formula	space group	case	theory	remark	result
Mo(110) (clean surface)	-	reaction SiH2(NEt2)2 → SiH(NEt2)2* + H* (SiH2(NEt2)2 = bis(diethylamino)silane) at a full inhibitor layer of (dimethylamino)trimethylsilane (bound by SiMe3(NMe2) → SiC5H14N* + ½ H2; 2.0 per nm²), surface cell area 1.54 nm²	rev-vdW-DF2//r2SCAN+rVV10	not checked against measurements; the inhibitors move aside, over an unknown barrier	ΔE_rxn (separated reactants → adsorbed products) -1.25 eV
InGaZnO4 quenched into the amorphous state at 3 K ps⁻¹	-	Zn atom (bonded to 5 O at 1.89 to 2.33 Å), quenched, defect-free, sample ID 1	LAK on r2SCAN geometries	such values missed their lab check; a learned potential made the glass; the sign means little, as η is near 1	⁶⁷Zn quadrupole coupling C_Q (eQV_zz/h) -28.1 MHz
rutile-type TiO2	-	single-domain C2/m phase at 0 K, (111) thin film with -1% in-plane biaxial strain, axes as in undistorted rutile, a ≤ b, strain held fixed	DFT (PBEsol)	the same calculation in r2SCAN+rVV10 missed its lab check; its symmetry isn't settled; undoped rutile TiO2 comes out much too soft	cross-plane relative permittivity ε_r from the D–E chord between ±1 MV/cm 318; out-of-plane ΔP at 1 MV/cm 28.06 μC cm⁻²; dielectric energy storage density under a field of 1 MV/cm perpendicular to the film 9.47 J/cm³
LiCu2Ge	Fm-3m	(001) top surface, current along [110], single crystal with fully diffuse surfaces	r2SCAN + a Boltzmann size-effect model	not checked against measurements; its bulk resistivity comes from a calculation that missed its lab check	line resistivity at 295 K (5 nm CD, aspect ratio 1) 26.3 μΩ cm; line resistivity at 295 K (10 nm CD, aspect ratio 1) 16.6 μΩ cm; line resistivity at 295 K (20 nm CD, aspect ratio 1) 11.6 μΩ cm
a Si dangling bond (backed by three Si) near the interface of SiO2 on Si0.75Ge0.25(001) strained to Si	-	0.8 Å into the Si0.75Ge0.25 from interface 2, total charge +1, reaction: Si-H + H on an anion → bare Si + H2	HSE06 + transition-state theory with a kT/h prefactor	one path at one site in one model; the H2 is bound to the site; this method missed its lab check	log10 of the backward rate constant in s⁻¹, including ZPE correction, at 125 °C 9.6; log10 of the backward rate constant in s⁻¹, including ZPE correction, at 400 °C 11.2
wurtzite BeO	-	zinc dopant on a beryllium site (ZnBe), zero net charge	r2SCAN meta-GGA	-	zinc–oxygen distance for the 4 closest oxygen neighbors 1.88 angstrom; longitudinal force constant Φ_L(Zn–O) for the 4 O atoms nearest to Zn 12.2 eV/Å²
SiI2CH2CHCH2(a) → SiICH2CHCH2(a) + I(a) on the Si-terminated (111) face of CoSi2	-	-	RPBE//rev-vdW-DF2	-	intrinsic activation energy of the surface step, from the adsorbed reactant 0.22 eV
AlN with dual cation substitution by Li (4.17%) and Ti (8.33%) in the layered-hexagonal (h-BN-type) phase, layers held planar	-	cell and ions relaxed to zero stress, single Al42Ti4Li2N48 SQS cell	r2SCAN meta-GGA	not checked against measurements	ΔE vs. wurtzite (B4) 148.1 meV per formula unit